First-principles data

surface-bound Ir(C2H4)2(acac) on Ir(211) (acac: acetylacetonate) was studied in optB88-vdW//rev-vdW-DF2 (remark: the same calculation in rev-vdW-DF2 missed its lab check on binding energies), where its Gibbs free energy change on adsorption (harmonic) at 200 °C and 10 Pa equals -1.57 eV, its Gibbs free energy change on adsorption (harmonic) at 300 °C and 10 Pa equals -1.24 eV and its Gibbs free energy change on adsorption (harmonic) at 400 °C and 10 Pa equals -0.91 eV. Within ωB97M-V//r2SCAN+rVV10, hexafluorobutadiene adsorbed on Si(111), with one H on each top Si atom (coverage 0.87 per nm², intact) (remark: not checked against measurements) is found to have an adsorption energy (negative if bound) of -0.33 eV. the reaction Ru(C6H6)(chd)(g) + 24 H2O(g) → Ru(s) + 12 CO2(g) + 31 H2(g) (chd: 1,3-cyclohexadiene) was studied in CCSD(T) with measured sublimation enthalpies, where its enthalpy of reaction at 298 K equals 9.33 eV. Within ωB97X-D3(BJ), gaseous SiF3(acac)⁺ (doublet, rearranged, cation of: (acetylacetonato)trifluorosilane) is found to have a shortest Si–F interatomic distance of 1.559 Å and a shortest Si–O interatomic distance of 1.687 Å. Within optB88-vdW//PBE0-D3(BJ), the gas-phase reaction W(CH3)6 → W(CH2)(CH3)4 + CH4 (remark: not checked against measurements; a species has a lower, rearranged form) is found to have a molar enthalpy of reaction at 298 K of -9.4 kJ/mol. Within harmonic transition-state theory on RPBE//rev-vdW-DF2, the reaction Ni(Me-amd)2* → Ni(Me-amd)* + Me-amd* on Ni-terminated δ-Ni2Si(100) (axes b < a < c) precovered with 6.4 CH3 per nm² (1.57 nm² cell, Me-amd: N,N'-dimethylacetamidinate) (remark: the surface itself rearranges; the layer rearranges into a higher form than its reference, and a lower one may exist; the barrier may be too high, as the path starts above the reactants' lowest state; the saddle has no imaginary mode on a rigid slab; DFT didn't follow the whole path; the saddle is mainly another motion than the bond's breaking; may be too fast, as any rise to the separated fragments isn't counted; the reactant is unbound in this method, so this means little) is found to have a base-10 logarithm of the forward reaction rate constant in s⁻¹ at 200 °C of 3.0, a base-10 logarithm of the forward reaction rate constant in s⁻¹ at 300 °C of 4.6 and a base-10 logarithm of the forward reaction rate constant in s⁻¹ at 400 °C of 5.7. Within r2SCAN+rVV10 on rescaled rev-vdW-DF2 geometries, a single Cl_Si defect 2.5 Å beneath the Si-terminated t-MoSi2(112) surface (remark: the same calculation in rev-vdW-DF2 missed its lab check on pure metals; metastable, as a structure with a displaced host atom lies lower) is found to have an E_sub (Cl from HCl(g) − ½H2(g), Si to Si(s)) of 3.87 eV and a segregation energy E_seg with respect to the same type of site at a depth of 4.4 Å (negative if this site is favoured) of -0.16 eV. an isolated Te⁰–Hf⁰ atom pair (lowest electronic state found, classical scattering by the repulsive part of the potential, Te striking Hf at rest, by laboratory energy) was studied in scalar-relativistic r2SCAN (remark: not checked against measurements), where its nuclear contribution to the stopping cross section at 171 eV equals 476 eV Å², its nuclear contribution to the stopping cross section at 514 eV equals 914 eV Å², its nuclear contribution to the stopping cross section at 1715 eV equals 1720 eV Å² and its nuclear contribution to the stopping cross section at 5145 eV equals 2910 eV Å². C on the N site (C_N) in aluminum nitride (AlN) was studied in DD-RSH-CAM (remark: a charge may not be stable; this method missed its lab check), where its (3+/4+) CTL above the VBM equals 0.81 eV and its (3+/4+) CTL below the CBM equals 5.58 eV. Within ωB97M-V/SMD//B3LYP-D4, the aqueous cleavage of the Ge-O bond of Ge(OH)2F-OGe(OH)3 (a cluster model of GeO2) by water (3 further explicit waters, in pure water, associative path) (remark: this method missed its lab check) is found to have a ΔG(separated reactants → reactant complex) at 25 °C of 4.0 kJ/mol, a ΔG of TS1 for Ge-O bond formation at 25 °C with respect to the separate reactants of 14.4 kJ/mol, a free energy of intermediate 1 (adduct) at 25 °C with respect to the separated reactants of 1.7 kJ/mol, a ΔG(separated reactants → adduct Int2) at 25 °C of 6.7 kJ/mol, a ΔG‡ for H transfer via TS3 measured from the separated reactants at 25 °C of 9.2 kJ/mol and a G(INT3, adduct) − G(separated reactants) at 25 °C of 9.1 kJ/mol. Cr-substituted AlN in the zinc blende structure, with a Cr cation site fraction of 16.7% (stress-free, one quasi-random Al40Cr8N48 cell) was studied in DFT (r2SCAN) (remark: not checked against measurements), where its E − Ewz equals 26.6 meV per formula unit. the gas-phase reaction Nb(NtBu)(NH2)3 → Nb(NtBu)(NH2)2 + NH2 was studied in ωB97M(2)//PBE0-D3(BJ) (remark: not checked against measurements), where its ΔH_diss(298 K) of the bond equals 396.1 kJ/mol. Within PBE0-D3(BJ)//ωB97X-D3(BJ), the electron-induced dipolar dissociation of gaseous WSCl4 into S⁻ and WCl4⁺ (remark: not checked against measurements) is found to have a 0 K thermochemical limit for the reaction of 10.02 eV. Within DFT (r2SCAN), the Mg_Al substitutional defect at the (101) symmetric [010]-tilt grain boundary in θ-CuAl2 (most stable site, one solute atom per 0.92 nm²) (remark: a lower structure of the clean boundary exists) is found to have a distance from the Mg solute to the nearest Cu atom of 2.66 Å, a distance from the Mg solute to the nearest Al atom of 2.99 Å, a Bader partial charge of the Mg impurity atom of 1.58 e and a volume of the Voronoi polyhedron around the Mg solute of 17.4 Å^3. gaseous GeCl2I2 (name: dichlorodiiodogermane) was studied in ωB97M-V//ωB97X-D3(BJ), where its IE_v equals 9.90 eV. Within DFT (LDA), wurtzite ZnO with uncompensated vacancies on 6.25% of the O sites (stress-free, Zn48O45 cell, lowest unconstrained path found for polarization reversal in 48 formula units) (remark: not checked against measurements) is found to have a ΔEsw (switching barrier) of 62.6 meV per formula unit. A Zn atom (bonded to 4 O at 1.88 to 2.15 Å) in low-density amorphous InGaZnO4 (5.53 g/cm³) (defect-free, quenched sample 4) was studied in r2SCAN with semicore states (remark: such values missed their lab check; a learned potential made the glass), where its ⁶⁷Zn quadrupolar coupling constant C_Q equals 34.6 MHz. Within DD-PBE0, a molecule of O2 occupying an interstice in an amorphous oxide of In and Zn in the atomic ratio 5:1 (at a site beside a void where it rests at charge 0 as a triplet O2 molecule, with O bonded to In at 2.37 Å, In at 2.44 Å, and O bonded to no metal, Fermi level at the conduction band minimum, against O2 gas) (remark: a learned potential made the glass; not checked against measurements, and a related check on crystals missed; without dispersion; one site in one model) is found to have a defect formation energy E^f[X^q] for q = 0 of 1.17 eV and a defect formation energy E^f[X^q] for q = -2 of 0.54 eV. Within ωB97M-V without VV10//ωB97X-D3(BJ), gaseous CHBrI (name: bromoiodomethyl radical) is found to have a μ of 0.60 D. Hf in place of one Ir atom 0.8 Å below the Si-terminated IrSi(011) surface (axes b < a < c) was studied in r2SCAN+rVV10 on rescaled rev-vdW-DF2 geometries (remark: the same calculation in rev-vdW-DF2 missed its lab check on pure metals; reference state: a whole plane shifted sideways, so it may depend on the slab's size), where its segregation energy E_seg with respect to the same type of site at a depth of 3.5 Å (negative if this site is favoured) equals 0.19 eV. the reaction Hf(N(CH3)2)(Cp)* → Hf(Cp)* + N(CH3)2* on Si-terminated HfSi(210) (axes b < c < a) was studied in r2SCAN+rVV10//rev-vdW-DF2 (remark: the same calculation in rev-vdW-DF2 missed its lab check), where its activation energy (Ea) relative to the adsorbed reactant state equals 1.72 eV. H at an interstitial site (H_i) in zircon-type hafnium orthosilicate (in its lowest form at each charge) was studied in DD-r2SCAN (remark: not checked against measurements), where its relaxation volume for q = +1, EF at the VBM equals 1.8 Å^3, its relaxation volume in charge state +1 with the Fermi level at the conduction band minimum equals 5.7 Å^3, its change in formation energy per unit tensile biaxial strain in the (001) plane for charge state +1 with the Fermi level at the valence band maximum equals -42 meV/%, its strain derivative of the defect formation energy for uniaxial stress along [100] (tensile strain positive), charge state +1, EF at the VBM, minimum over defect orientations equals -53 meV/% and its formation energy change per unit tensile strain under [100] uniaxial stress, highest value over orientations, q = +1, EF at the valence band maximum equals 13 meV/%. Within transition-state theory with Eckart tunneling on r2SCAN-D4//ωB97X-D3(BJ), the silyl-transfer reaction MoOCl3 + SiHCl3 → MoO(SiCl3)Cl2 + HCl in the gas phase (remark: not checked against measurements) is found to have a log10 of the high-pressure-limit rate constant (cm³ molecule⁻¹ s⁻¹) at 100 °C of -31.0, a log10 of the high-pressure-limit rate constant (cm³ molecule⁻¹ s⁻¹) at 200 °C of -27.7, a log10 of the high-pressure-limit rate constant (cm³ molecule⁻¹ s⁻¹) at 300 °C of -25.5 and a log10 of the high-pressure-limit rate constant (cm³ molecule⁻¹ s⁻¹) at 400 °C of -23.9. Bi_3 cluster on the clean Ta-terminated θ-TaN(0001) surface (lowest form found, unreacted with the surface) was studied in r2SCAN+rVV10 (remark: this method missed its lab check; the program warned about an electronic state; the slab's magnetism may be an artefact), where its −E_form per atom of the adsorbed cluster, relative to isolated adatoms (positive = stable) equals -0.06 eV, its energy to remove one atom from the cluster as an isolated adatom equals 0.14 eV and its mean adsorption energy per atom relative to free atoms (positive = exothermic) equals 4.62 eV. Hf on a lattice site (Hf_Ag) in elemental silver (Ag) (Fm-3m) was studied in LAK + defect scattering theory, where its dρ_0/dc (c → 0) equals 10.2 μΩ cm per at.%. an isolated Cr⁰–Kr⁰ atom pair (lowest electronic state found, positive if the Kr end is positive) was studied in scalar-relativistic r2SCAN, where its dipole moment at R = 1.2 Å equals -0.69 D, its dipole moment at R = 1.3 Å equals -0.76 D, its dipole moment at R = 1.4 Å equals -0.60 D, its dipole moment at R = 1.5 Å equals -0.30 D, its dipole moment at R = 1.6 Å equals 0.16 D and its dipole moment at R = 1.8 Å equals 3.86 D. Within harmonic transition-state theory on rev-vdW-DF2, the reaction CH3CH2C(O)CCHCHC* → CH3CH2CO* + CCHCHC* on Co(0001) (remark: this method missed its lab check on barriers) is found to have a base-10 logarithm of the forward reaction rate constant in s⁻¹ at 200 °C of 7.8, a base-10 logarithm of the forward reaction rate constant in s⁻¹ at 300 °C of 8.8, a base-10 logarithm of the forward reaction rate constant in s⁻¹ at 400 °C of 9.4 and a log10 of the reverse reaction rate per site in s⁻¹ at unit coverages and 300 °C of 9.9. Within CCSD(T)//ωB97X-D3(BJ), the SiFClI⁺ + Cl + 2e⁻ channel in electron ionization of gaseous SiFCl2I (remark: not checked against measurements) is found to have a 0 K thermochemical limit for the reaction of 12.45 eV. Within HSE06-D3(BJ)//r2SCAN+rVV10, the etch step HF(g) → F (on 1 Al) + H (on 1 O) (HF splitting its H-F bond, starting over Al and O) on a-Al2O3 with F at an areal density of 7.2 × 10¹⁴ cm⁻² (1.11 nm² cell) (remark: one patch of a glass that a learned potential made; the surface is metastable, as it has a lower form) is found to have a calculated E_gap (thin slab, incl. surface states, before reaction) of 5.53 eV, a highest occupied orbital energy of the initial slab on the absolute vacuum scale of -9.28 eV, an energy of the lowest unoccupied state of the initial slab, referenced to vacuum of -3.74 eV and a calculated Eg of the thin slab at the TS, surface states included of 5.56 eV. Within ωB97X-D3(BJ), gaseous BF2(NH3)⁻ (singlet, in loosely held pieces, anion of: amminedifluoroboron) is found to have a shortest B–F interatomic distance of 1.389 Å and a B–N distance of 3.527 Å. A H–F defect pair (H_i–F_i) in cubic indium(III) oxide (charge +1, spin 1/2, about C1 symmetry, nucleus: O with 4 In at 2.22 to 2.27 Å and 1 O at 2.45 Å, with the most spin) was studied in hybrid DFT (HSE06) (remark: the defect's images may have set the spin's place), where its principal component of A(¹⁷O) with the smallest absolute value equals 41.0 MHz, its intermediate-magnitude principal value of the ¹⁷O hyperfine tensor equals 41.6 MHz, its oxygen-17 hyperfine interaction tensor eigenvalue farthest from zero equals -174 MHz and its core correction A1c to the ¹⁷O Fermi-contact hyperfine coupling equals 63.0 MHz. an isolated pair of neutral Br and Sr atoms (lowest electronic state found, relative to the separate atoms) was studied in scalar-relativistic CCSD(T) (remark: not checked against measurements), where its V(r = 0.35 Å) equals 5741.7 eV, its V(r = 0.4 Å) equals 3973.7 eV, its V(r = 0.45 Å) equals 2859.7 eV, its V(r = 0.5 Å) equals 2135.7 eV, its V(r = 0.6 Å) equals 1154.4 eV and its V(r = 0.7 Å) equals 664.6 eV.